Na2HgO2 (I4/mmm) was studied in r2SCAN with spin-orbit coupling, where its r²SCAN spin-splitting energy ΔE at the VBM equals 0.000 meV, its r²SCAN linear spin-splitting constant α_VBM equals 0.00 eV Å, its Rashba contribution to the spin texture at the valence band edge (r2SCAN) equals 0.00 %, its spin splitting at the bottom of the conduction band with the r2SCAN meta-GGA equals 0.000 meV and its CBM k-linear spin-splitting strength (r2SCAN+SOC) equals 0.00 eV Å.